Computed values

## lithium hexafluoromanganate(IV) (P-42<sub>1</sub>m)
PBE+U results
remark: doubtful: it includes the strain energy of another functional's geometry
total-energy difference E − E(ordered P42/mnm): 226.0 meV atom⁻¹